First-principles data

Compound; Case; Method; Remark; Result
amorphous SiO2 with 4.1 OH per nm²; etch step (*O)2Si(OH)2 + HF(g) → (*O)SiF(OH)2 + *OH (HF breaking the Si-O back bond, with a neighbouring group of the surface as the proton's relay), at a site where one Si atom starts bonded to O at 1.60, O at 1.63, O at 1.64, O at 1.64 Å, 1.45 nm² cell; rev-vdW-DF2//r2SCAN+rVV10; "r2SCAN+rVV10 missed its lab check on barriers; one patch of a glass that a learned potential made; one site of one small amorphous model; the surface is metastable, as it has a lower form"; "activation barrier (from the adsorbed state) 1.92 eV; transition-state energy (relative to the separated reactants) 1.34 eV; reverse barrier 1.84 eV"
Si(100)-2×1:H, with a single H on every dimer atom; "reaction hexyne → C6H10* (in which the surface's Si-Si bond parts; hexyne = 3-hexyne), 1.18 nm² of surface per supercell"; rev-vdW-DF2//r2SCAN+rVV10; r2SCAN+rVV10 missed its lab check on barriers; "activation barrier (from the adsorbed state) 1.68 eV; transition-state energy (relative to the separated reactants) 1.30 eV"
H-terminated Si0.5Ge0.5(001)-(2×1), pseudomorphically strained to Si (−2.0%); "reaction Si3H8(g) + H* → SiH3* + Si2H6(g) (exchange with a surface group; the molecule's Si atom gives one of its own H atoms to the leaving group, and takes the surface's) at a surface Si atom, slab model with a 2.36 nm² lateral cell"; HSE06-D3(BJ)//r2SCAN+rVV10; "not checked against measurements; a higher saddle may lie on the way; one random arrangement of the alloy"; "activation barrier (from the adsorbed state) 2.06 eV; transition-state energy (relative to the separated reactants) 1.37 eV; reverse barrier (from the adsorbed products) 2.01 eV; overall barrier (largest rise from any state to a later one, desorption included) 2.06 eV"
non-crystalline Si3N4 with 4.3 surface NH2 and 4.3 surface NH per square nanometer; "reaction [C11H19O2]* + RuO4 → [C11H19O2]O2RuO2* at a full inhibitor layer of 2,2,6,6-tetramethyl-3,5-heptanedione (enol) (bound by Hthd + NH2* → C11H19O2* + NH3; 1.7 per nm²), 1.16 nm² of surface per supercell"; r2SCAN+rVV10; "not checked against measurements; its edge-sharing tetrahedra may be unusually reactive; its electronic state is in doubt; one patch of a glass that a learned potential made; the slab has a lower form"; activation barrier (from the adsorbed state) 1.00 eV
a-HfO2 with a surface OH coverage of 6.7 per nm²; reaction O-H* + hexyne → O-(hexyne·H)* (hexyne = 3-hexyne), 1.19 nm² of surface per supercell; optB88-vdW//r2SCAN+rVV10; "r2SCAN+rVV10 missed its lab check on barriers; a lower path may exist; one patch of a glass that a learned potential made"; "activation barrier (from the adsorbed state) 1.70 eV; transition-state energy (relative to the separated reactants) 0.69 eV"
TiN(100) (clean surface); reaction HfCpCl3 → Hf(C5H5)Cl2* + Cl* (HfCpCl3 = trichloro(cyclopentadienyl)hafnium), 1.16 nm² of surface per supercell; RPBE//r2SCAN+rVV10; r2SCAN+rVV10 missed its lab check on barriers; "activation barrier (from the adsorbed state) 0.44 eV; transition-state energy (relative to the separated reactants) 0.29 eV"
hydroxylated m-ZrO2(-111), bridging OH coverage 4.5 nm⁻²; reaction O-H* + RuO4 → O-RuO3(OH)*, 1.33 nm² of surface per supercell; rev-vdW-DF2//r2SCAN+rVV10; "r2SCAN+rVV10 missed its lab check on barriers; includes a rearrangement of the surface"; activation barrier (from the adsorbed state) 0.95 eV